| Formula | Symmetry | Case | Theory | Remark | Result |
|---|---|---|---|---|---|
| scandium trialuminide (Al3Sc) | #221 | random distribution of W on the Al sublattice, 5.8 defects per 100 lattice sites, i.e. 8% of the Al sublattice | r2SCAN on PBEsol geometries | - | estimated relative weight of Sc states in the Fermi-level PDOS 51 %; estimated relative weight of Al states in the Fermi-level PDOS 21 %; estimated relative weight of W states in the Fermi-level PDOS 28 % |
| titanium disilicide (TiSi2) | #70 | random distribution of Mg on the Ti sublattice, 11.9 defects per 100 lattice sites, i.e. 36% of the Ti sublattice | r2SCAN on PBEsol geometries | - | estimated relative weight of Ti states in the Fermi-level PDOS 66 %; estimated relative weight of Si states in the Fermi-level PDOS 33 %; estimated relative weight of Mg states in the Fermi-level PDOS 1 % |
| aluminum (Al) | #225 | random distribution of W on the Al sublattice, 12.0 defects per 100 lattice sites | r2SCAN on PBEsol geometries | - | estimated relative weight of Al states in the Fermi-level PDOS 38 %; estimated relative weight of W states in the Fermi-level PDOS 62 % |
| NiAl | Pm-3m | randomly placed Ge atoms on Al sites, 25.0 per 100 lattice sites, or 50% of the Al sites | r2SCAN on PBEsol geometries | - | estimated relative weight of Ni states in the Fermi-level PDOS 80 %; estimated relative weight of Al states in the Fermi-level PDOS 5 %; estimated relative weight of Ge states in the Fermi-level PDOS 16 % |
| zirconium mononitride (ZrN) | #225 | random distribution of F on the N sublattice, 12.0 defects per 100 lattice sites, i.e. 24% of the N sublattice | r2SCAN on PBEsol geometries | many defects may have changed form on relaxing | estimated relative weight of Zr states in the Fermi-level PDOS 87 %; estimated relative weight of N states in the Fermi-level PDOS 11 %; estimated relative weight of F states in the Fermi-level PDOS 2 % |